Computed values

According to rev-vdW-DF2, the elementary step *BN → *B + *N on the Ni/Si-terminated (111) surface of NiSi (remark: this method missed its lab check; the barrier may be far too high, as the path may not begin at the reactant's lowest pose) has a barrier height from the adsorbed reactant to the transition state of 1.57 eV.

At the optB88-vdW//rev-vdW-DF2 level, the reaction Mo(cyclo[CCHCHCHCHCH])* → Mo* + cyclo[CCHCHCHCHCH]* on Mo(321) (remark: the same calculation in rev-vdW-DF2 missed its lab check; the barrier may be far too high, as the path may not begin at the reactant's lowest pose) shows a barrier height from the adsorbed reactant to the transition state of 1.43 eV.

According to optB88-vdW//rev-vdW-DF2, the reaction HCOO* → CO2* + H* on W(110) (remark: the same calculation in rev-vdW-DF2 missed its lab check) has a barrier height from the adsorbed reactant to the transition state of 0.70 eV.

According to RPBE//rev-vdW-DF2, the reaction CNH2* → CNH* + H* on Si-terminated CoSi2(111) has a barrier height from the adsorbed reactant to the transition state of 1.23 eV.

According to r2SCAN+rVV10//rev-vdW-DF2, the reaction Ni(CO)3* → Ni(CO)2* + CO* on Al/Ni-terminated NiAl(110) (remark: the same calculation in rev-vdW-DF2 missed its lab check) has a barrier height from the adsorbed reactant to the transition state of 0.28 eV.

According to optB88-vdW//rev-vdW-DF2, the reaction AlCpCl* → Al(Cp)* + Cl* on Al-terminated γ-TiAl(110) (remark: the same calculation in rev-vdW-DF2 missed its lab check; the top lies below the separated reactants or products) has a barrier height from the adsorbed reactant to the transition state of 0.26 eV.

According to optB88-vdW//rev-vdW-DF2, the reaction cod* → cyclo[CCH2CH2CHCHCH2CH2CH]* + H* on Rh(211) (cod: 1,5-cyclooctadiene) (remark: the same calculation in rev-vdW-DF2 missed its lab check) has a barrier height from the adsorbed reactant to the transition state of 0.56 eV and an ETS relative to the gas-phase reactant of -2.13 eV.

At the rev-vdW-DF2 level, the reaction CH3N(CH3)CH2C(CH2)O* → CH3N(CH3)CHC(CH2)O* + H* on Ni-terminated δ-Ni2Si(100) (axes b < a < c) (remark: this method missed its lab check) shows a barrier height from the adsorbed reactant to the transition state of 1.15 eV.

At the optB88-vdW//rev-vdW-DF2 level, O atom transfer from adsorbed MoOBr2 to the Si-terminated (112) surface of tetragonal MoSi2, leaving MoBr2* (remark: the same calculation in rev-vdW-DF2 missed its lab check) shows a barrier height from the adsorbed reactant to the transition state of 0.30 eV.

At the r2SCAN+rVV10//rev-vdW-DF2 level, the loss of SiI3 from adsorbed cyclo[C(CH2CH3)(SiI3)CHCHCHCH] to give EtCp(ads) and SiI3(ads) on IrSi(011) terminated by silicon (cell setting b < a < c) (remark: the same calculation in rev-vdW-DF2 missed its lab check) shows a barrier height from the adsorbed reactant to the transition state of 1.29 eV and an ETS relative to the gas-phase reactant of -0.98 eV.

At the optB88-vdW//rev-vdW-DF2 level, the reaction BH* → B* + H* on Co(0001) (remark: the same calculation in rev-vdW-DF2 missed its lab check) shows a barrier height from the adsorbed reactant to the transition state of 0.74 eV.

At the optB88-vdW//rev-vdW-DF2 level, the H-transfer step from adsorbed CFCOH to the Ru(0001) surface, CFCOH* → CFCO* + H* (remark: the same calculation in rev-vdW-DF2 missed its lab check) shows a barrier height from the adsorbed reactant to the transition state of 1.20 eV and an ETS relative to the gas-phase reactant of -3.15 eV.

At the optB88-vdW//rev-vdW-DF2 level, the reaction CO* → C* + O* on Si-terminated C49-TiSi2(021) (axes a < c < b) (remark: the same calculation in rev-vdW-DF2 missed its lab check) shows a barrier height from the adsorbed reactant to the transition state of 0.80 eV and an ETS relative to the gas-phase reactant of -0.29 eV.

At the optB88-vdW//rev-vdW-DF2 level, the H-transfer step from adsorbed CH3OH to the Ir(111) surface, CH3OH* → CH2OH* + H* (remark: the same calculation in rev-vdW-DF2 missed its lab check) shows a barrier height from the adsorbed reactant to the transition state of 0.81 eV and an ETS relative to the gas-phase reactant of 0.08 eV.

At the rev-vdW-DF2 level, AlH(CH3)2Cl* → Al(CH3)2Cl* + H* on Al/Ir-terminated IrAl(110) (remark: this method missed its lab check; a bond is so stretched that an adsorbate may be little more than its pieces) shows a barrier height from the adsorbed reactant to the transition state of 0.13 eV.

According to r2SCAN+rVV10//rev-vdW-DF2, the reaction Al(N(CH3)2)2* → Al(N(CH3)2)* + N(CH3)2* on Al-terminated Al3Ti(110) (remark: the same calculation in rev-vdW-DF2 missed its lab check) has a barrier height from the adsorbed reactant to the transition state of 1.28 eV.

At the optB88-vdW//rev-vdW-DF2 level, the reaction Ta(CH3C(CH2)(CH3)N)(N(CH3)2)3* → Ta(N(CH3)2)3* + CH3C(CH2)(CH3)N* on Si-terminated TaSi2(10-12) (remark: the same calculation in rev-vdW-DF2 missed its lab check; the barrier may be far too high, as the path may not begin at the reactant's lowest pose) shows a barrier height from the adsorbed reactant to the transition state of 2.08 eV.

According to RPBE//rev-vdW-DF2, the reaction CoH(PF2)(PF3)* → CoH(PF3)* + PF2* on Al/Co-terminated CoAl(110) (remark: may include the slab's own magnetism) has a barrier height from the adsorbed reactant to the transition state of 0.63 eV.

At the r2SCAN+rVV10//rev-vdW-DF2 level, TiHCl* → TiCl* + H* on N/Ti-terminated TiN(100) (remark: the same calculation in rev-vdW-DF2 missed its lab check; the saddle has no imaginary mode on a rigid slab) shows a barrier height from the adsorbed reactant to the transition state of 1.54 eV.

According to optB88-vdW//rev-vdW-DF2, the reaction CNH* → NH* + C* on Al/Sc-terminated Al3Sc(111) (remark: the same calculation in rev-vdW-DF2 missed its lab check) has a barrier height from the adsorbed reactant to the transition state of 0.28 eV.

According to r2SCAN+rVV10//rev-vdW-DF2, decomposition of surface-bound cyclo[CH(SiCl)CHCHCHCH] to surface cyclopentadienyl and surface SiCl on NiSi2(111) terminated by Si (remark: the same calculation in rev-vdW-DF2 missed its lab check) has a barrier height from the adsorbed reactant to the transition state of 0.86 eV.

According to RPBE//rev-vdW-DF2, TaNF* decomposition to TaF* + N* on the N termination of ε-TaN(10-11) (remark: the saddle has no imaginary mode on a rigid slab) has a barrier height from the adsorbed reactant to the transition state of 1.35 eV.

According to optB88-vdW//rev-vdW-DF2, SiF3I* → SiF2I* + F* on Co/Si-terminated CoSi(100) (remark: the same calculation in rev-vdW-DF2 missed its lab check; the path may rise further; only an estimate, as no saddle converged) has a barrier height from the adsorbed reactant to the transition state of 0.75 eV and an ETS relative to the gas-phase reactant of -0.04 eV.

At the optB88-vdW//rev-vdW-DF2 level, the reaction Al(iPr-amd)I* → AlI* + iPr-amd* on Al-terminated θ-CuAl2(001) (iPr-amd: N,N'-diisopropylacetamidinate) (remark: the same calculation in rev-vdW-DF2 missed its lab check) shows a barrier height from the adsorbed reactant to the transition state of 0.58 eV.

At the RPBE//rev-vdW-DF2 level, the reaction CHNH2* → CHNH* + H* on Hf/N-terminated HfN(100) shows a barrier height from the adsorbed reactant to the transition state of 0.50 eV.

According to optB88-vdW//rev-vdW-DF2, the formation of cyclo[C(CH3)(SiH)CHCHCHCH]* and H* from cyclo[C(CH3)(SiH2)CHCHCHCH]* on the Si termination of PtSi(011) (lattice constants b < a < c) (remark: the same calculation in rev-vdW-DF2 missed its lab check; the saddle has no imaginary mode on a rigid slab) has a barrier height from the adsorbed reactant to the transition state of 0.77 eV.

According to r2SCAN+rVV10//rev-vdW-DF2, scission of chemisorbed SiN into N and Si adatoms on Si-terminated NbSi2(10-12) (remark: the same calculation in rev-vdW-DF2 missed its lab check) has a barrier height from the adsorbed reactant to the transition state of 1.07 eV.

At the optB88-vdW//rev-vdW-DF2 level, H scission step SiH3OC(CH3)(CHC(CH3)(O))* → SiH2OC(CH3)(CHC(CH3)(O))* + H* on the (111) facet of Cu (remark: the same calculation in rev-vdW-DF2 missed its lab check; a lower, chelated state may have been missed; it probably has a faster way to split) shows a barrier height from the adsorbed reactant to the transition state of 0.03 eV.

According to rev-vdW-DF2, the Ni(111)-mediated conversion of the SiOC(CH3)(CHC(CH3)(O)) adsorbate to acetylacetonate and Si adspecies (acac: acetylacetonate) (remark: this method missed its lab check) has a barrier height from the adsorbed reactant to the transition state of 0.70 eV.